Simulation summary

We ran optB86b-vdW on NbTaC2 (space group P4/mmm) and found that its elastic constant C13 is 109.1 GPa, its elastic constant C33 is 761.0 GPa and its elastic constant C44 is 180.4 GPa.

We ran DFT (PBE) on Al2PAs (space group R3m) and found that its elastic constant C13 is 37.31 GPa, its elastic constant C33 is 149.4 GPa, its elastic constant C44 is 38.27 GPa, its Poisson's ratio (Hill average) is 0.257, its Vickers hardness (empirical estimate) is 6.544 GPa and its longitudinal speed of sound in a polycrystal is 6.649 km/s.